First-principles data

With DFT (r2SCAN), we obtain for KCP (Cc) a CBM effective mass of 1.08 m0.
With DFT-PBEsol, we obtain for K4Na2AsSb (P-6m2) (remark: doubtful: the gap is so narrow that the bands may be inverted) a CBM effective mass of 0.10 m0.